DFT results

crystal	system	theory	remark	barrier height to the tetragonal (t) phase [meV per formula unit]
Pca2₁ Hf0.5Zr0.5O2 with 12.5% Gd on cation sites, compensated by vacancies on 3.12% of O sites	no applied stress, one quasirandom Hf14Zr14Gd4O62 supercell, single-domain homogeneous reversal by way of the T phase (P4_2/nmc)	HSE06 on r2SCAN+rVV10 geometries	not checked against measurements; the tetragonal structure is distorted; the reversed state isn't stable	25.0
orthorhombic Pca2_1 ZrO2 doped with Sn on 6.25% of the cation sites, with uncompensated vacancies on 3.12% of the O sites	no applied stress, one quasirandom Zr30Sn2O62 supercell, single-domain homogeneous reversal by way of the T phase (P4_2/nmc)	r2SCAN+rVV10	not checked against measurements; the tetragonal structure is distorted; the reversed state isn't stable	22.9
polar orthorhombic (Pca21) Hf0.5Zr0.5O2 with La on 6.25% of the cation sites and compensating vacancies on 1.56% of the O sites	(111) film at -3% biaxial strain, one quasi-random Hf15Zr15La2O63 cell, uniform polarization reversal through the tetragonal structure	HSE06 on r2SCAN+rVV10 geometries	not checked against measurements; the tetragonal structure is distorted; the reversed state isn't stable	6.2
Pca2₁ ZrO2 with 3.12% Ba on cation sites, compensated by vacancies on 1.56% of O sites	film orientation (111), biaxial strain -2%, one Zr31BaO63 SQS, switching path: uniform, via tetragonal	r2SCAN+rVV10	not checked against measurements; the tetragonal structure is distorted; the reversed state isn't stable	41.7